Crystal	Symmetry	System	Method	WF [eV]	measured
Hf2N	P42/mnm	(101) surface	DFT (PBEsol)	3.30	-
MoN	P63/mmc	(10-10) surface	DFT (r2SCAN)	4.82	MoN (phase not stated): work function = 5.33 eV (capacitor top electrode material)
SrAu2In2	Pnma, No. 62	(113) surface	DFT (r2SCAN)	3.72	-
Ta2MoIr	P42/mmc, No. 131	(110) surface	DFT (r2SCAN)	4.37	-
In4Se3S2	C2/m, No. 12	(20-3) surface	r2SCAN+rVV10	4.77	-
cubic perovskite SrFeO3	Pm-3m	(211) surface	DFT (r2SCAN)	5.27	-
TaWB	Cmcm, No. 63	(111) surface	DFT (r2SCAN)	4.68	-
antiperovskite Ni3CdC	Pm-3m, No. 221	(310) surface, no spin	DFT (r2SCAN)	4.67	-
ScZr2N3	Immm	(103) surface	r2SCAN+rVV10	2.07	-
La2Pt3Ge	R-3m, No. 166	(0001) surface	DFT (r2SCAN)	2.31	-
ScVGe	I4/mmm	(001) surface	DFT (r2SCAN)	3.08	-
Ba3Sn5	Cmcm	(110) surface	DFT (PBEsol)	3.00	-
Y2In	Pnma, No. 62	(110) surface	DFT (r2SCAN)	3.29	-
ThNiSn	F-43m, No. 216	(100) surface, no spin	r2SCAN+rVV10	3.68	-
MgZr2Be2	P4/mbm	(111) surface	DFT (r2SCAN)	3.98	-
SrNi2Sb2	I4/mmm, No. 139	(116) surface, no spin	r2SCAN+rVV10	3.83	-
Ti2MoGe6	C222, No. 21	(021) surface	DFT (r2SCAN)	4.60	-
Y3Ir3Al	Cmcm	(021) surface	DFT (r2SCAN)	2.99	-
KAg2Te2	I4/mmm, No. 139	(104) surface	r2SCAN+rVV10	4.63	-
YGe3	Cmcm, No. 63	(130) surface	DFT (r2SCAN)	4.01	-
Ti2Co3Sn	P-3m1, No. 164	(10-12) surface	DFT (r2SCAN)	3.80	-
ZrRhZn	Cmcm, No. 63	(130) surface	DFT (r2SCAN)	3.88	-
Pd2HfGa	P63/mmc, No. 194	(10-16) surface	DFT (r2SCAN)	3.86	-
Sc2Tc	I4/mmm	(001) surface	DFT (PBEsol)	3.08	-